Mg16Al12Sn (space group Cm) | DFT (r2SCAN) | avg. Bader charge (Mg): 1.38 e | avg. Bader charge (Al): -1.68 e | avg. Bader charge (Sn): -1.89 e
Sr2BiInSe5 (space group Cmc21) | r²SCAN+rVV10 | modulus of elasticity in shear: 22.8 GPa | tensile modulus: 58.4 GPa | Poisson's ratio σ: 0.28 | density: 5.87 g/cc | bulk modulus of elasticity: 43.6 GPa | universal elastic anisotropy index: 0.49